Calculated properties

pristine Cu(111), ordered monolayer of the phosphonic acid C12H24F3O3P (R-PO(OH)2 → RPO3H* + ½ H2, R = 12,12,12-trifluorododecyl); optB88-vdW on rev-vdW-DF2 geometries (remark: this kind of calculation missed its lab check); packing density with the lowest energy per molecule among 3.04, 3.64 and 4.55 4.55 molecules/nm²
clean monoclinic HfO2(-111), ordered monolayer of the phosphonic acid C12H27O3P (R-PO(OH)2 → RPO3H* + H*, R = dodecyl, H* on a surface anion); BEEF-vdW on rev-vdW-DF2 geometries (remark: this kind of calculation missed its lab check; at one density or more, a proton has passed between the heads, so the equation gives their average form; at one density or more, protons moved, so the layer isn't quite the equation's product); preferred areal density based on per-molecule energy (2.29 versus 4.58) 2.29 molecules/nm²
pristine Mo(110), ordered monolayer of the sulfonic acid C8H18O3S (R-SO3H → RSO3* + ½ H2, R = octyl); optB88-vdW on rev-vdW-DF2 geometries (remark: this kind of calculation missed its lab check); packing density with the lowest energy per molecule among 3.58, 4.09 and 4.77 4.77 molecules/nm²
bare α-Al2O3(0001), ordered monolayer of the thiol C12H10S (R-SH → RS* + H*, R = biphenyl-4-yl, H* on a surface anion); rev-vdW-DF2 (remark: this kind of calculation missed its lab check); packing density with the lowest energy per molecule among 2.56, 3.41 and 5.11 3.41 molecules/nm²
bare (111)-oriented Cu2O surface, ordered monolayer of the thiol C11H25NS (R-SH → RS* + H*, R = 11-aminoundecyl, H* on a surface anion); optB88-vdW on rev-vdW-DF2 geometries (remark: this kind of calculation missed its lab check; a non-stoichiometric surface may be more stable; at one density or more, the molecules pull a cation off the surface, and may etch it; at one density or more, includes a rearrangement of the surface); preferred areal density based on per-molecule energy (3.23 versus 4.84) 4.84 molecules/nm²